Calculated properties

(100) rutile HfO2 surface, 4.9 Å film by PBE => CBM depth below vacuum 3.42 eV [experiment: HfO2 (phase not stated): electron affinity = 2.7 eV]
PtS2, sheet by PBEsol => CBM depth below vacuum 4.53 eV
Sn2S3Se (Pmc21), sheet, 2 layers by r²SCAN+rVV10 (remark: doubtful) => CBM depth below vacuum 5.30 eV
4H-SnSe2, freestanding sheet, 2 layers by r²SCAN+D3(BJ) => CBM depth below vacuum 5.34 eV [experiment: SnSe2 (P-3m1): electron affinity = 5.18 eV (n-type)]
(010) ordered In0.2Ga0.4Al0.4As surface (Cm), 4.1 Å film by PBE+D3 => CBM depth below vacuum 3.67 eV
InTe (P6_3/mmc), freestanding sheet, 2 layers by LDA => CBM depth below vacuum 4.44 eV
(11-20) ordered In0.5Ga0.5Sb surface (P3m1), 9.1 Å film by PBE => CBM depth below vacuum 3.82 eV
(010) HgP4 surface (P2_1/c), 13.0 Å film by PBEsol => CBM depth below vacuum 4.44 eV
BiSb3Se2Te4 (Cm), sheet, 2 layers by revPBE+D3(BJ) => CBM depth below vacuum 4.31 eV
(11-20) ordered AlP0.5As0.5 surface (P3m1), 11.9 Å film by PBE+D3 => CBM depth below vacuum 3.73 eV
(010) Al6P2As3Sb surface (Cm), 6.1 Å film by HSE06@PBE => CBM depth below vacuum 4.15 eV
BiSbSeTe2 (C2/m), sheet, 1 layer by PBE+D3(BJ) => CBM depth below vacuum 4.34 eV